DFT results

According to r2SCAN meta-GGA, a single niobium impurity atom in C40 tantalum disilicide in P6_422, #181 has a solution energy of Nb on the Ta site of -1.62 eV, a solution energy of Nb on the Ta site at saturation of 0.00 eV, a misfit volume of substitutional niobium on the tantalum sublattice of 0.4 Å3 and a binding energy between a vacancy and substitutional niobium on the tantalum site of -0.01 eV.